- LaB6 in Pm-3m, +3% biaxial strain in the (001) plane, other dimensions held: MS2 average DOS within approximately ±0.2 eV of the Fermi level 0.134 states/eV per atom
- Hf2CSe2 in I4/mmm, on the lattice of Hf2CS2: PBE+D3(BJ) (remark: doubtful) average DOS within approximately ±0.2 eV of the Fermi level 0.144 states/eV per atom
- RuCoAl2 in P4/mmm: r²SCAN average DOS within approximately ±0.2 eV of the Fermi level 0.456 states/eV per atom, average vF 4.759 10⁵ m/s
- PdNi3Sn2Si2 in Pm: GGA-PBE average DOS within approximately ±0.2 eV of the Fermi level 0.426 states/eV per atom
- L12 PdCu3 in Pm-3m, -4.5% biaxial strain in the (001) plane: GGA-PBE average DOS within approximately ±0.2 eV of the Fermi level 0.334 states/eV per atom, average vF 7.395 10⁵ m/s
- AlAgCu in Imma: r²SCAN average DOS within approximately ±0.2 eV of the Fermi level 0.245 states/eV per atom
- ordered Ta0.5Nb0.5C in Pmmn, on the lattice of TaNbN2: WC average DOS within approximately ±0.2 eV of the Fermi level 0.317 states/eV per atom
- PdCuAuSn in Pmm2, -1.2% biaxial strain in the (100) plane: GGA-PBE average DOS within approximately ±0.2 eV of the Fermi level 0.362 states/eV per atom, E_strain 2.252 meV/atom, average in-plane stress (σxx + σyy)/2 (tensile > 0) -1.886 GPa
- B2 YZn, +2% biaxial strain in the (111) plane: GGA-PBEsol average DOS within approximately ±0.2 eV of the Fermi level 1.137 states/eV per atom, average vF 2.954 10⁵ m/s, E_strain 7.117 meV/atom, average in-plane stress (σxx + σyy)/2 (tensile > 0) 2.673 GPa
- RuCoSi4 in R-3m, at 10 GPa: SCAN average DOS within approximately ±0.2 eV of the Fermi level 0.312 states/eV per atom
- SnMoSe4 in P-6m2, -3% biaxial strain in the (0001) plane, other dimensions held: DFT-LDA average DOS within approximately ±0.2 eV of the Fermi level 0.403 states/eV per atom
- Hf2VNbSi4 in Pmmm: GGA-PBE average DOS within approximately ±0.2 eV of the Fermi level 0.562 states/eV per atom